Computed values

We ran optB88-vdW//rev-vdW-DF2 on the reaction Si2H6* → 2 SiH3* on Si-terminated C54-TiSi2(111) precovered with 15.4 F per nm² (1.36 nm² cell) (remark: the same calculation in rev-vdW-DF2 missed its lab check on clean surfaces' barriers; the surface itself rearranges; the layer rearranges into a lower form than its reference; it may split as it lands; the layer has a lower arrangement that the search missed; counts from the reactant's rearranged layer; the top may be too high, as its layer is in a higher form than the reactant's; may include a further rebuilding of the surface; only an estimate, as no saddle converged) and found that its forward barrier E_a,fwd, referenced to the adsorbed reactant is 3.04 eV. When the reaction CH3CH2I* → CH3CHI* + H* on Co(0001) is calculated with optB88-vdW//rev-vdW-DF2 (remark: the same calculation in rev-vdW-DF2 missed its lab check; the path may rise further; only an estimate, as no saddle converged; a reactant or product has no intact minimum; further bonds break past the saddle), the forward barrier E_a,fwd, referenced to the adsorbed reactant is 0.02 eV and the energy of the activated complex relative to the reactant in the gas phase is -1.05 eV. We ran optB88-vdW//rev-vdW-DF2 on the reaction SiHCl3* → SiHCl2* + Cl* on Si-terminated CoSi2(111) precovered with 3.6 CO per nm² (1.12 nm² cell) (remark: the same calculation in rev-vdW-DF2 missed its lab check on clean surfaces' barriers) and found that its forward barrier E_a,fwd, referenced to the adsorbed reactant is 1.31 eV, its E_TS − E(separately adsorbed products) is 1.62 eV, its energy of the activated complex relative to the reactant in the gas phase is 0.69 eV and its coverage-induced shift of the transition-state energy from its clean-surface value, both relative to the gas phase is 0.08 eV. We ran optB88-vdW//rev-vdW-DF2 on the reaction HCOOH* → HCOO* + H* on Mo(110) precovered with 3.6 PF3 per nm² (1.12 nm² cell) (remark: the same calculation in rev-vdW-DF2 missed its lab check on clean surfaces' barriers) and found that its forward barrier E_a,fwd, referenced to the adsorbed reactant is 0.79 eV, its E_TS − E(separately adsorbed products) is 1.84 eV and its coverage-induced shift of the transition-state energy from its clean-surface value, both relative to the gas phase is -0.06 eV. We ran RPBE//rev-vdW-DF2 on the reaction Rh(hfac)(CO)2* → Rh(CO)2* + hfac* on Rh(111) precovered with 7.6 O per nm² (1.57 nm² cell, hfac: hexafluoroacetylacetonate) (remark: the layer rearranges into a higher form than its reference, and a lower one may exist; the layer has a lower arrangement that the search missed; the barrier may be too high, as the path starts above the reactants' lowest state; the search may have missed a lower arrangement of the layer; the reactant is unbound in this method, so this means little) and found that its forward barrier E_a,fwd, referenced to the adsorbed reactant is 3.03 eV. We ran optB88-vdW//rev-vdW-DF2 on the reaction SiI2OC(CH3)(CHC(CH3)(O))* → SiIOC(CH3)(CHC(CH3)(O))* + I* on Sc/Si-terminated ScSi(010) (axes c < a < b) (remark: the same calculation in rev-vdW-DF2 missed its lab check; further bonds break past the saddle) and found that its forward barrier E_a,fwd, referenced to the adsorbed reactant is 0.12 eV. When the reaction SiHCl3* → SiHCl2* + Cl* on Ru/Si-terminated CsCl-type RuSi(110) with 2.1 trimethylenemethane (tmm) per nm² preadsorbed (0.97 nm² cell, tmm: trimethylenemethane) is calculated with rev-vdW-DF2 (remark: this method missed its lab check on clean surfaces' barriers; it may split as it lands), the forward barrier E_a,fwd, referenced to the adsorbed reactant is 0.62 eV. When the reaction Al(Me-amd)Cl2* → AlCl2* + Me-amd* on Al/Cu-terminated η2-CuAl(001) (axes b < c < a) (Me-amd: N,N'-dimethylacetamidinate) is calculated with optB88-vdW//rev-vdW-DF2 (remark: the same calculation in rev-vdW-DF2 missed its lab check), the forward barrier E_a,fwd, referenced to the adsorbed reactant is 0.20 eV and the energy of the activated complex relative to the reactant in the gas phase is -1.99 eV. When the reaction Si3H8* → SiH3SiH2* + SiH3* on Si-terminated Mo3Si(110) precovered with 3.7 N(CH3)2 per nm² (1.35 nm² cell) is calculated with r2SCAN+rVV10//rev-vdW-DF2 (remark: the same calculation in rev-vdW-DF2 missed its lab check on clean surfaces' barriers; the layer rearranges into a higher form than its reference, and a lower one may exist; an adsorbate has partly split; the search may have missed a lower arrangement of the layer), the forward barrier E_a,fwd, referenced to the adsorbed reactant is 0.34 eV and the E_TS − E(separately adsorbed products) is 1.24 eV. When Ni(CH2CHCH2)2* → Ni(CH2CHCH2)(CH2CHCH)* + H* on the Si-terminated NiSi2(111) surface with 5.2 CH2CHCH2/nm² preadsorbed (1.15 nm² cell) is calculated with r2SCAN+rVV10//rev-vdW-DF2 (remark: the same calculation in rev-vdW-DF2 missed its lab check on clean surfaces' barriers; the surface itself rearranges; it may split as it lands; the layer has a lower arrangement that the search missed; the layer rearranges into a higher form than its reference, and a lower one may exist; the search may have missed a lower arrangement of the layer), the forward barrier E_a,fwd, referenced to the adsorbed reactant is 1.63 eV. When the formation of Mo(NH3)I* and I* from Mo(NH3)I2* on the Mo/N-terminated β-Mo2N(001) slab is calculated with RPBE//rev-vdW-DF2 (remark: the saddle has no imaginary mode on a rigid slab; the saddle is mainly another motion than the bond's breaking), the forward barrier E_a,fwd, referenced to the adsorbed reactant is 0.03 eV. We ran rev-vdW-DF2 on the reaction SiCl4* → SiCl3* + Cl* on Ni-terminated δ-Ni2Si(100) (axes b < a < c) precovered with 5.7 CO per nm² (1.05 nm² cell) (remark: this method missed its lab check on clean surfaces' barriers; the layer rearranges into a higher form than its reference, and a lower one may exist) and found that its forward barrier E_a,fwd, referenced to the adsorbed reactant is 0.65 eV.